Simulation summary

[r2SCAN ΔSCF on r2SCAN+rVV10 geometries] fluorinated (001) surface of monoclinic HfO2 with a bridging F coverage of 7.6 nm⁻², surface Hf atom (bonded to 4 O and 2 F, and to N of the adsorbate; 1.0 Å below the adsorbate-free surface's top heavy atom) beside intact adsorbed pyridine, adsorption density 0.95 nm⁻² (remark: its lab check passed, but had no case like this; one of several forms of this termination; the surface is metastable, as it has a lower form; less sure for a transition metal in a compound): core-level Hf 4f7/2 binding-energy shift (relative to the substrate's own line) = 0.02 eV, initial-state part of the Hf 4f7/2 shift (relative to the substrate's own line) = -0.21 eV, final-state (screening) part of the Hf 4f7/2 shift (relative to the substrate's own line) = 0.23 eV